First-principles data

Calculations on an O atom (bonded to 1 In and 2 Ga; 3.49 Å from the defect) at an O vacancy holding one H (charge -1; as H on metal; the missing O was bonded to 2 Ga and 1 Zn; nearest metals Ga at 1.9 Å, Zn at 2.5 Å, Ga at 2.9 Å, Ga at 3.1 Å and In at 3.6 Å) in InGaZnO4 in the amorphous phase with DFT-r2SCAN (remark: such values missed their lab check; a learned potential made the glass; metals trap two of the electrons, and in HSE06 such forms are almost never as stable as charge +1; includes a lasting rearrangement of the glass) yield a quadrupole coupling C_Q of ¹⁷O of 5.13 MHz and a field-gradient asymmetry η of 0.29.